DFT results

1. crystalline SiO2 in the α-cristobalite form, (101) face, with 4.9 F atoms/nm², ligand transfer F* + Zn(acac)2 → acac* + ZnF(acac), which hands acac to a top Si atom (originally bonded to 3 O and 1 F), cell area 1.63 nm²: ωB97M-V//r²SCAN+rVV10 (remark: not checked against measurements) adsorption energy before reaction (negative if bound) -0.62 eV, reaction energy at infinite separation of both reactants and products 0.90 eV